Simulation summary

We ran GLLB-SC on ferroelectric LiNbO3 (R3c) (-3% biaxial strain in the (11-20) plane) (remark: doubtful) and found that its mh* (harmonic average over directions) is 2.731 m_e.
When chromous fluoride (P21/c, #14) (ε_[100] = +0.75%, uniaxial) is calculated with DFT-r2SCAN (remark: doubtful), the mh* (harmonic average over directions) is 5.689 m_e.